First-principles data

| compound | space group | case | method | remark | result |
|---|---|---|---|---|---|
| aqueous cleavage of the Si-C bond of SiF-CH2 at a corner of the cage Si4(CH2)6, whose other corners bear H (a cluster model of SiC) by HF | - | 3 further explicit waters, etchant at 1 mol/L, associative path | ωB97M-V/SMD//B3LYP-D4 | this method missed its lab check | Gibbs free energy of association of the separated reactants into the reactant complex at 25 °C 30.0 kJ mol⁻¹; Gibbs energy of the addition intermediate at 25 °C measured from the isolated reactants 127.0 kJ mol⁻¹; relative Gibbs energy of TS2 at 25 °C (Si-C cleavage and 2 H transfers, separated reactants = 0) 175.0 kJ mol⁻¹; G(product complex) − G(separated reactants) at 25 °C -62.7 kJ mol⁻¹ |
| BH2N(C(CH3)(NCH3))(CH3) adsorbed on Ru(10-11) | - | - | rev-vdW-DF2 | - | minimum bond length from adsorbed-species boron to surface ruthenium 2.17 Å; minimum bond length from adsorbed-species hydrogen to surface ruthenium 1.85 Å; minimum bond length from adsorbed-species nitrogen to surface ruthenium 2.12 Å; minimum bond length from adsorbed-species carbon to surface ruthenium 2.11 Å; maximum B-H bond length within the adsorbate 1.33 Å; boron–nitrogen bond length in the adsorbate 1.51 Å |
| Si0.5Ge0.5(100)-(2×1), with one H on each dimer atom, after replacing 0.8 H per nm² by I | - | reaction H(surface) + HI(g) → I(surface) + H2(g), 1.23 nm² cell | RPBE//r²SCAN+rVV10 | r2SCAN+rVV10 missed its lab check on metals; one random arrangement of the alloy | avg. reaction energy, zero to current coverage -0.77 eV |
| GaAs | F-43m, No. 216 | Be substituting for Ga at the (111) coherent twin boundary, a rotation twin, charge -1, relative to its site in the bulk on the polar fault's lower-energy side | HSE06 on r²SCAN geometries (VASP) | not checked against measurements; uncertain by about 0.005 eV from the potential step across the fault | segregation energy E_seg (negative if favourable) in locally hexagonal stacking, 1.2 Å from the fault centre on the anion-face side 0.028 eV; segregation energy in a cubic-stacked layer 2.0 Å from the fault centre towards the cation face 0.013 eV; relative energy of the site in a cubic-stacked layer 4.5 Å from the fault centre towards the anion-terminated face -0.001 eV |
| SiH3CH3 + HCl → SiH3Cl + CH4 (gas-phase protonolysis) | - | - | r²SCAN-D4//ωB97X-D3(BJ) | - | ΔH_r(T = 298 K) -93.8 kJ mol⁻¹ |
| isolated neutral Kr–Hf diatomic system | - | lowest electronic state found, head-on collision, by centre-of-mass energy | scalar-relativistic r²SCAN | not checked against measurements; lacks spin-orbit coupling, which matters here | distance of closest approach r_0 at E = 1 eV 2.450 Å; distance of closest approach r_0 at E = 3 eV 2.125 Å; distance of closest approach r_0 at E = 10 eV 1.798 Å; distance of closest approach r_0 at E = 30 eV 1.499 Å; distance of closest approach r_0 at E = 100 eV 1.187 Å |
| bare W(110) vs. a-SiO2 (4.1 OH/nm²) | - | initial uptake of bis(cyclopentadienyl)dimethylhafnium after the inhibitor 3-hexyne (100 Pa; a layer with a one-molecule gap in each cell wherever it stays), precursor at 10 Pa | transition-state theory on optB88-vdW//r²SCAN+rVV10 (no better than guessing on published processes) | r2SCAN+rVV10 missed its lab check on sticking probabilities; first steps on ideal surfaces, not a film's selectivity; one patch of a glass that a learned potential made; the limits are for a further step that takes 1 s or no time; the slab has a lower form; this approach missed its lab check on selectivity; uptake on W(110) is rough | lower bound on log10 of the ratio of uptake rates, W(110) to SiO2, at 350 °C -26.4; maximum log10 ratio of uptake rates, W(110) over SiO2, at 350 °C (upper bound) -25.2 |
| free-standing monolayer 1T-PtSe2 with one Pt vacancy and one adsorbed Al atom | - | - | RPBE on r²SCAN+rVV10 geometries | the same calculation in r2SCAN+rVV10 missed its lab check; a much deeper state that heals the lattice may be missing; a lower state that displaces an atom of the sheet isn't counted | binding energy at the most stable site, relative to the free atom (positive = bound) 3.93 eV; ΔE at the most stable site, relative to an adatom on the defect-free sheet -2.49 eV |